Computed values

## LiNbS3 (space group R-3)
GGA-PBEsol results
elastic stiffness coefficient c13: 24.16 GPa
elastic stiffness coefficient c33: 59.82 GPa
elastic stiffness coefficient c44: 21.40 GPa
νH: 0.261
vL (polycrystal): 4.667 km/s
transverse sound velocity vt of the polycrystalline aggregate: 2.655 km/s

## WTaTe4 (space group P-6m2), neutral vacancy on the W sublattice, 24-atom cell
DFT-LDA results
electronic density of states near the Fermi level (within about 0.4 eV): 0.680 states/eV per atom

## CaMg3Cl8 (space group C2/m)
r²SCAN+rVV10 results
MgCl2–CaCl2 mixing energy (P-3m1 endmembers as reference): 20.01 meV per atom

## Ga6P3Sb2As (space group Pm)
HSE06@PBE results
calculated bandgap energy: 0.83 eV

## TaNb2Ru9 (space group P4/mmm), neutral antisite Ta on the Nb sublattice, 24-atom cell, from the pure elements
PET-OMat-S (machine-learned potential) results
E_f: -0.29 eV

## In2AlAs3(100) slab (space group I-4m2), 6.4 Å film
MACE-MPA-0 (machine-learned potential) results
surface energy γ: 0.52 J/m²

## Co4NiAl5 (space group P4/m), neutral vacancy on the Co sublattice, 30-atom cell
GGA-PBE results
electronic density of states near the Fermi level (within about 0.4 eV): 0.504 states/eV per atom
spin polarization near the Fermi level: 4.31 %
total spin magnetic moment of the cell: 0.832 Bohr magnetons
highest spin moment of any atom: 0.125 Bohr magnetons

## TiSnO4 (space group Cmmm), vanadium replacing Ti, 1 in 4
GGA-PBEsol results
unit-cell edge length a: 6.599 Å
lattice constant b: 6.625 Å
unit-cell parameter c: 3.076 Å
average nearest-neighbor distance at the 6-coordinate dopant site: 1.944 Å
relative change in volume per atom: -0.709 %